Computed values

PW91 gives Al4CuRh in Cmmm a DOS near EF (about ±0.2 eV) of 0.404 states/eV per atom.